Calculated properties

Within DFT-r2SCAN, a (101̄0) slab of Eu₃Cu₂Zn₂P₄ (P3̄m1, No. 164) (top layer a half layer of Eu, then CuZnP₂) is found to have a vertical relaxation of surface europium (negative towards the centre of the slab) of -0.12 Å. Oᵢ in SnTe₃O₈ (Ia3̄, No. 206) was studied in DFT-HSE06 (remark: further charges may be stable), where its ε(2+/0) − Ev equals 1.15 eV, its Ec − ε(2+/0) equals 3.50 eV, its ε(0/2-) − Ev equals 2.47 eV and its Ec − ε(0/2-) equals 2.18 eV. Li on Zn's site in Sr2ZnN2 (I4/mmm) was studied in DD-RSH-CAM, where its ε(0/-) − Ev equals 0.83 eV and its Ec − ε(0/-) equals 1.16 eV. A random mixed crystal of Co₀.₅Mn₀.₅Si (P2₁3, No. 198) was studied in DFT-r2SCAN, where its formation enthalpy equals -0.38 eV per atom. Within DFT-HSE06, B_{C} in Al₂CS (I4̄2d, No. 122) is found to have an ε(+/0) − Ev of 0.69 eV, an Ec − ε(+/0) of 1.83 eV, an ε(0/-) − Ev of 1.46 eV and an Ec − ε(0/-) of 1.06 eV. Sᵢ in ordered ZnSe₀.₂S₀.₈ (I4̄m2, No. 119) was studied in r²SCAN with HSE06 band edges, where its emission FWHM at room temperature for electron capture in charge state +1 equals 0.37 eV. Within DFT-r2SCAN, a (2 0 1̄) slab of Cr₂VTe₄ (C2/m, No. 12) (top layer Te, then Cr, Te and V) is found to have a mean in-plane tensile surface stress of 1.0 N/m. Within DFT-r2SCAN, the (001) surface of La2ScRhO6 (P21/c) (ending in half a plane of La2O2 over 2 O, from the bulk band edges) is found to have an EA of 1.12 eV. The (110) surface of Fe5Ga2B2 (Cmce) (ending in half a plane of Fe over Fe and B) was studied in DFT-r2SCAN, where its Fe magnetic moment (topmost sites, within atomic spheres) equals 2.93 μ_B. A (1 0 0) slab of Sn₂IF₃ (Cmcm, No. 63) (top layer a half layer of Sn₂IF₃, then Sn₂IF₃) was studied in DFT-r2SCAN, where its surface formation energy equals 0.20 J/m2. Nb₂PTe₂ (R3̄m, No. 166) was studied in r²SCAN+rVV10, where its monolayer thickness between outermost atomic centers equals 6.36 Å, its strain ε of the layer when freed from the bulk equals 0.0 %, its bulk interlayer spacing equals 9.89 Å and its shortest interatomic distance between layers equals 4.12 Å. Within DFT-r2SCAN, a (1 0 0) slab of La₄Ni₂Zn₃ (P2/m, No. 10) (top layer a half layer of Zn, then La) is found to have an electron work function of 2.67 eV. Within r²SCAN+rVV10, a (1 0 0) slab of La₂NiSb (Pnma, No. 62) (top layer Ni, then La) is found to have an electron work function of 2.43 eV. Phosphorus dissolved at low concentration in ZrCuGe₂ (P4/nmm, No. 129) was studied in DFT-r2SCAN (remark: it replaces Ge), where its solution enthalpy at the solid solubility limit equals 0.02 eV and its solute relaxation volume equals -3.6 Å³ per solute atom. Within r²SCAN+U, CeGaO₃ (Pnma, No. 62) is found to have a nearest-neighbour bond length d(Ga–O) of 1.98 Å and a nearest-neighbour bond length d(Ce–O) of 2.38 Å. Fᵢ in AlF₃ (P4/nmm, No. 129) (in the growth that favours it most) was studied in r²SCAN with HSE06 band edges, where its formation energy (charge +1, Fermi level at VBM) equals 1.02 eV, its formation energy (charge 0, Fermi level at VBM) equals 2.40 eV and its formation energy (charge -1, Fermi level at VBM) equals 6.19 eV. Within r²SCAN+rVV10 with HSE06 band edges, Ge vacancy in Ba2Ge2Te5 (Pna21) (site 4a at 0.06 0.52 0.36) (remark: further charges may be stable) is found to have a N_unpaired (q = +2) of 0.00, a N_unpaired (q = 0) of 0.00, a N_unpaired (q = -1) of 1 and a N_unpaired (q = -2) of 0.00. A (1 1 0) slab of Al₂TeSe₂ (I4₁md, No. 109) (top layer a half layer of Se, then Al, from the bulk band edges) was studied in DFT-HSE06, where its ionization potential equals 6.01 eV. Within r²SCAN with HSE06 band edges, Hᵢ in Y₃ONS₂ (C2/m, No. 12) is found to have an ε(+/-) − Ev of 2.33 eV and an Ec − ε(+/-) of 0.90 eV. TaTe₄ (P4/ncc, No. 130) was studied in r²SCAN+rVV10, where its DOS at the Fermi level (SOC included) equals 0.15 per eV per atom. A (011̄2) slab of Ba₃Lu₄O₉ (R32, No. 155) (top layer BaO, then O, from the bulk band edges) was studied in DFT-HSE06, where its EA equals 0.18 eV. Within r²SCAN+U, a (101̄0) slab of ZnMnSnF₆ (P3̄1c, No. 163) (top layer Zn (out of ZnMn), then a half layer of F, a half layer of F, Mn (out of ZnMn) and Sn₂F₄, from the bulk band edges) is found to have an ionization potential of 6.20 eV. Li_{Cd} in ordered Cd₀.₇₅Zn₀.₂₅Te (I4̄2m, No. 121) (site 2a at 0 0 0) was studied in r²SCAN+rVV10 with HSE06 band edges, where its ε(0/-) − Ev equals 0.06 eV and its Ec − ε(0/-) equals 1.65 eV. Within DFT-r2SCAN, a (1 0 0) slab of Ba₉Ge₄O (I4/m, No. 87) (top layer BaO, then Ge, from the bulk band edges) is found to have an ionization potential of 2.32 eV.